We ran optB88-vdW//rev-vdW-DF2 on an adlayer of Cp on Si-terminated tetragonal MoSi2(112) (in-plane cell area 1.24 nm²) (remark: not checked against measurements; the surface itself rearranges; a forced packing, past saturation) and found that its E_f per adsorbate at 5.6 nm⁻² (average, referenced to CH4(g) and H2(g)) is 5.85 eV.